Q: What does r2SCAN give for a single absorbed water molecule (intact H₂O or 2 OH) in bulk amorphous In-Zn oxide, In:Zn = 2:1 (remark: a learned potential made the glass; not checked against measurements, and a related check on crystals missed)?
A: The standard deviation over sites beside voids of the energy as two hydroxyls less that as the whole molecule is 0.37 eV.